compound  case  method  result
NbF5 + Si2H6 → NbHF4 + SiH3SiH2F TS (ligand exchange, gas phase)  singlet reaction channel  ωB97X-D3(BJ)  r(Nb–F) for the bond being broken 2.07 Å; breaking-bond Nb-F MBO 0.41; r(Si–H) for the bond being broken 1.70 Å; breaking-bond Si-H MBO 0.42; Nb···H separation in the nascent bond 1.87 Å; Mayer bond order of the incipient Nb···H bond 0.53
reactant-side complex in the gas-phase protolytic ligand exchange NbF5 + (CH3)3CNH2 → Nb((CH3)3CNH)F4 + HF  multiplicity: singlet  ωB97X-D3(BJ)  length of the Nb–F bond that is cleaved in the reaction 1.88 Å; Mayer bond order of the reaction's scissile Nb–F bond 0.92; length of the H–N bond that is cleaved in the reaction 1.02 Å; Mayer bond order of the reaction's scissile H–N bond 0.95; r_Nb–N (bond formed during the reaction) 2.32 Å; Mayer bond index of the Nb-N bond that the reaction creates 0.41
NbF5 + H → NbF4 + HF abstraction transition state in the gas phase  doublet pathway  ωB97X-D3(BJ)  r(Nb–F) for the bond being broken 2.04 Å; breaking-bond Nb-F MBO 0.55; H···F separation in the nascent bond 1.43 Å; Mayer bond order of the incipient H···F bond 0.27
transition state for the gas-phase silylation reaction NbF5 + Si2Cl6 → Nb(SiCl3)F4 + SiCl3F  singlet reaction channel  ωB97X-D3(BJ)  r(Nb–F) for the bond being broken 2.21 Å; breaking-bond Nb-F MBO 0.26; breaking Si–Si bond length 2.57 Å; Mayer bond-order index for the dissociating Si-Si bond 0.62; Nb···Si separation in the nascent bond 3.16 Å; Mayer bond order of the incipient Nb···Si bond 0.21
gaseous NbF2  name: niobium difluoride  ωB97X-D3(BJ)  center–ligand internuclear distance R(Nb–F) 1.884 Å; angle F-Nb-F 161 degrees
gaseous NbFCl4  -  PBE0-D3(BJ)  Nb-F bond distance, center to ligand 1.864 Å; shortest Nb-Cl distance, centre to ligand 2.262 Å; maximum Nb-Cl distance between the central atom and its ligands 2.312 Å; central Nb atomic charge from intrinsic atomic orbitals 1.46 e; central-atom Nb charge from Bader charge analysis 2.57 e
the gas-phase abstraction NbF5 + H → NbF4 + HF  -  ωB97X-D3(BJ)  d(Nb-F) for the reacting bond of reactant 1 1.87 Å; MBO(Nb–F) for the reacting bond in the first reactant 0.93; Hirshfeld atomic charge on niobium in reactant 1 1.16 e
post-reaction complex for the gas-phase ligand metathesis NbF5 + SiH2Cl2 → NbClF4 + SiH2ClF  multiplicity: singlet  ωB97X-D3(BJ)  length of the Nb–F bond that is cleaved in the reaction 2.35 Å; Mayer bond order of the reaction's scissile Nb–F bond 0.17; length of the Si–Cl bond that is cleaved in the reaction 3.23 Å; Mayer bond order of the reaction's scissile Si–Cl bond 0.05; r_Nb–Cl (bond formed during the reaction) 2.34 Å; Mayer bond index of the Nb-Cl bond that the reaction creates 1.00
NbF5···SiH2Cl2 precursor complex on the gas-phase silylation pathway to Nb(SiHCl2)F4 + HF  multiplicity: singlet  ωB97X-D3(BJ)  length of the Nb–F bond that is cleaved in the reaction 1.88 Å; Mayer bond order of the reaction's scissile Nb–F bond 0.85; length of the H–Si bond that is cleaved in the reaction 1.47 Å; Mayer bond order of the reaction's scissile H–Si bond 0.95; r_Nb–Si (bond formed during the reaction) 3.78 Å; Mayer bond index of the Nb-Si bond that the reaction creates 0.00